## TaSi₂ (tantalum disilicide) in P6₂22, #180, O interstitial migration, highest saddle point for diffusion in the (001) plane, O coordinated by 2 Si and 1 Ta
r²SCAN results
vibrational quantum of O for the lower of two modes orthogonal to the reaction coordinate (rigid host): 72 meV
ħω of O (stiffer of two modes perpendicular to the path, fixed host): 77 meV

## Mo₂C (dimolybdenum carbide) in Pbcn, #60, Oᵢ defect, most stable site, O next to 4 Mo, host C displaced off the lattice sites
r²SCAN results
lowest of the three local vibrational mode energies of O (host atoms fixed): 70 meV
O vibrational energy ħω (middle of three modes, frozen host lattice): 71 meV
energy of the highest of the three local vibrational modes of O in a frozen host lattice: 88 meV

## NbN in P-6m2, O trapped at a vacancy of N, O next to 6 Nb and 2 N
r²SCAN results
lowest of the three local vibrational mode energies of O (host atoms fixed): 55 meV
O vibrational energy ħω (middle of three modes, frozen host lattice): 56 meV
energy of the highest of the three local vibrational modes of O in a frozen host lattice: 56 meV